K2OsO2Br4 (space group I4/mmm) / r2SCAN+rVV10 / electron effective mass m* 1.00 m_0
Ba3YAs3 (space group P21/c) / r2SCAN+rVV10 / electron effective mass m* 1.50 m_0
NaCa2AsO (space group P4/mmm) / r2SCAN / electron effective mass m* 0.29 m_0
MnGeBr4 (space group C2/m) / r2SCAN+U+rVV10 / electron effective mass m* 0.56 m_0
C10H12N2 (space group P2_1/c) / r2SCAN+rVV10 / electron effective mass m* 1.60 m_0
Ba4Pd3ThO12 (space group R-3m) / r2SCAN / electron effective mass m* 8.60 m_0
NaYbAs2O7 (space group C2) / r2SCAN / electron effective mass m* 38.00 m_0
AcSbF8 (space group P2_1/m) / r2SCAN / electron effective mass m* 0.97 m_0
CsMn2SbCl8 (space group R32) / r2SCAN+U+rVV10 / electron effective mass m* 8.00 m_0
Na4HgBr4 (space group I4/m) / r2SCAN+rVV10 / electron effective mass m* 0.85 m_0
MoO3-II (space group P21/m) / r2SCAN+rVV10 / electron effective mass m* 1.10 m_0
CaSnWO6 (space group P-31c) / r2SCAN / electron effective mass m* 0.91 m_0
CsAuPaTe3 (space group Cmcm) / r2SCAN+rVV10 / electron effective mass m* 7.20 m_0
rock-salt sodium iodide / r2SCAN+rVV10 / electron effective mass m* 0.28 m_0
Na2CuVF7 (space group Pnma) / r2SCAN+U / electron effective mass m* 5.30 m_0
SrICl (space group P2_1/m) / r2SCAN+rVV10 / electron effective mass m* 1.00 m_0
RbPt2O3 (space group R-3m) / r2SCAN / electron effective mass m* 3.00 m_0
KBiP4O12 (space group P2_1/c) / r2SCAN / electron effective mass m* 2.90 m_0
C4H9NO3 (space group P2_12_12_1) / r2SCAN+rVV10 / electron effective mass m* 12.00 m_0
YHIBr (space group R3m) / r2SCAN+rVV10 / electron effective mass m* 1.00 m_0
C16H13F6N5O (space group P1) / r2SCAN+rVV10 / electron effective mass m* 2.80 m_0
Ba2AuSb (space group Fm-3m) / r2SCAN+rVV10 / electron effective mass m* 0.20 m_0
Cs2NaLuAs2 (space group Ibam) / r2SCAN+rVV10 / electron effective mass m* 0.49 m_0
RbAgTcCl6 (space group P-31c) / r2SCAN+rVV10 / electron effective mass m* 10.00 m_0
PdIr2S4 (space group Pnma) / r2SCAN / electron effective mass m* 0.95 m_0
RbCeF5 (space group C2/c) / r2SCAN / electron effective mass m* 42.00 m_0
Hg2Pt3O8 (space group R-3m) / r2SCAN / electron effective mass m* 0.41 m_0
Li2CuNiO4 (space group C2/c) / r2SCAN+U / electron effective mass m* 2.80 m_0
Rb3YSc2Se6 (space group C2/m) / r2SCAN+rVV10 / electron effective mass m* 0.68 m_0
C5H3N3OS (space group C2/c) / r2SCAN+rVV10 / electron effective mass m* 1.90 m_0
Rb3Sr2RuO6 (space group C2/m) / r2SCAN / electron effective mass m* 8.10 m_0
Rb2ZrAt6 (space group Fm-3m) / r2SCAN+rVV10 / electron effective mass m* 1.20 m_0